{"formula": "bare Al(111)", "case": "surface Al atom (bonded to 6 Al, and to 2 O of the adsorbate; 0.4 Å above the adsorbate-free surface's top heavy atom) beside reacted H2O2 (split into H2O (on Al) and O (on Al)), coverage 0.91 per nm²", "xc": "PBEsol ΔSCF on r2SCAN+rVV10 geometries", "remark": "its lab check passed, but had no case like this; other products may be lower", "Al 2p3/2 BE (vs. E_F, one-point calibration to experiment) [eV]": 73.61, "Al 2p3/2 binding energy shift relative to the substrate peak [eV]": 0.97}
{"formula": "clean (10-10) surface of AlN", "case": "surface Al atom (bonded to 3 N, and to N of the adsorbate; level with the adsorbate-free surface's top heavy atom) beside intact adsorbed Hf(NMe2)4, adsorption density 0.59 nm⁻²", "xc": "HSE06 ΔSCF on r2SCAN+rVV10 geometries", "remark": "its lab check passed, but had no case like this; partly dissociated, with a bond stretched by over 18%; its calibration, in a metal, may not carry over", "Al 2p3/2 BE (vs. E_vac of the adsorbate-free surface, one-point calibration to experiment) [eV]": 78.01}